Computed values

* hydroxylated β-Ga2O3(010), with 5.8 terminal OH and 5.8 bridging OH per nm², reaction O-H* + Ga(iPr)3 → O-Ga(iPr)2* + C3H8 (first ligand exchange), 1.37 nm² cell: r2SCAN+rVV10 Bader charge of the reacting O atom at the transition state -1.30 e, Bader charge of the reacting H atom at the transition state 0.44 e, Bader charge of the reacting Ga atom at the transition state 1.39 e, Bader charge of the reacting C atom at the transition state -0.36 e
* α-cristobalite SiO2(101) slab with 4.9 single Si–OH groups per square nanometer of surface, reaction O-H* + BEt3 → O-BEt2* + C2H6 (first ligand exchange), periodic cell with a 1.63 nm² cross section: r2SCAN+rVV10 (remark: charges from the smooth valence density) Bader charge of the reacting O atom at the transition state -1.49 e, Bader charge of the reacting H atom at the transition state 0.47 e, Bader charge of the reacting B atom at the transition state 1.99 e, Bader charge of the reacting C atom at the transition state -0.59 e